Calculated properties

With GGA-PBEsol, we obtain for BaSc2ZrO6 (#123) (remark: doubtful) an orientationally averaged effective hole mass (harmonic average) of 0.935 m_0.